Simulation summary

Calculations on CsKPtP2 [Cmcm] with r2SCAN (remark: without LO-TO splitting) yield a highest Γ-point phonon frequency of 508 cm⁻¹.